PuCCl (C2/m, no. 12) by r2SCAN+rVV10 → plasma frequency 0.55 eV, rms Fermi velocity 1.53 ×10⁵ m/s, resistivity times mean free path 337 ×10⁻¹⁶ Ω m², lowest plasma frequency 0.03 eV, highest plasma frequency 0.91 eV, resistivity times mean free path along best axis 135 ×10⁻¹⁶ Ω m²
C18H18N4O4 (P-1, no. 2) by r2SCAN+rVV10 → electrons per atom (filled shells, C 2p) 2.8, band centre from the valence band top (filled shells, C 2p) -4.35 eV, electrons per atom (filled shells, H 1s) 0.7, band centre from the valence band top (filled shells, H 1s) -4.92 eV, electrons per atom (filled shells, O 2p) 4.4, band centre from the valence band top (filled shells, O 2p) -3.21 eV
Na4Sr3P4 (Immm) by DFT (r2SCAN) → volume 24.0 Å³ per atom
Au2Ag3Cu (P-1, no. 2) by DFT (r2SCAN) → mean Bader basin volume (Cu) 12.5 Å³, mean Bader basin volume (Ag) 16.1 Å³, mean Bader basin volume (Au) 18.9 Å³